Simulation summary

crystal; symmetry; functional; r2SCAN gap with the coupling [eV]; experiment
ordered Rb₀.₅K₀.₅H; No. 166; r2SCAN + spin-orbit coupling; 3.54; -
C14H18Cl2N2Pt; P21/c; r2SCAN + spin-orbit coupling; 2.81; -
LaBO3; Cmcm; r2SCAN + spin-orbit coupling; 5.20; -
TlAcCl; R-3m; r2SCAN + spin-orbit coupling; 0.63; -
AuPaBr6; P-1; r2SCAN + spin-orbit coupling; 1.45; -
HfOSe; P213; r2SCAN + spin-orbit coupling; 2.60; -
La2AsH3; C2/m; r2SCAN + spin-orbit coupling; 1.26; -
CsS₄SbSi; No. 11; r2SCAN + spin-orbit coupling; 2.05; -
Br₂I₂In₂Pb; No. 12; r2SCAN + spin-orbit coupling; 1.47; -
C₉H₁₂N₄O; No. 2; r2SCAN + spin-orbit coupling; 3.85; -
C₂Cs₂O₆Zn; No. 166; r2SCAN + spin-orbit coupling; 3.89; -
Cl₅KPb₂; No. 14; r2SCAN + spin-orbit coupling; 3.40; band gap 4.79 eV (monoclinic)
MoO3Cl; P1; r2SCAN + spin-orbit coupling; 1.00; -
GeK₂Te₄; No. 14; r2SCAN + spin-orbit coupling; 1.24; -
C10H10O4; P-1; r2SCAN + spin-orbit coupling; 4.90; -
ordered Na₀.₅Li₀.₅SnBr₃; No. 146; r2SCAN + spin-orbit coupling; 2.79; -
CaCu₂O₂; No. 141; r2SCAN + spin-orbit coupling; 1.68; -
Br₈Cs₃GeTl₃; No. 166; r2SCAN + spin-orbit coupling; 3.13; -
B₂Se₇Tl₂; No. 15; r2SCAN + spin-orbit coupling; 1.46; -
KGaMo2O8; C2/c; r2SCAN + spin-orbit coupling; 4.29; -
CdPaTaO6; P-31c; r2SCAN + spin-orbit coupling; 3.51; -
Mg3PoO6; R-3; r2SCAN + spin-orbit coupling; 2.21; -
CdCu₂SSnTe₃; No. 8; r2SCAN + spin-orbit coupling; 0.11; -
Ba3CaO4; Amm2; r2SCAN + spin-orbit coupling; 2.75; -
AuClCs₂Hg; No. 129; r2SCAN + spin-orbit coupling; 0.31; -
AgGa5Te8; C2; r2SCAN + spin-orbit coupling; 0.20; -
O₇Rb₂W₂; No. 14; r2SCAN + spin-orbit coupling; 2.94; -
F₄KSc; No. 12; r2SCAN + spin-orbit coupling; 6.93; -
BeH₄O₄P₂; No. 92; r2SCAN + spin-orbit coupling; 6.50; -
H₃O₈PRb₂Se; No. 7; r2SCAN + spin-orbit coupling; 5.14; -
BaCsSe₄V; No. 11; r2SCAN + spin-orbit coupling; 1.28; -
α-Pb3V2O8; C2; r2SCAN + spin-orbit coupling; 3.02; -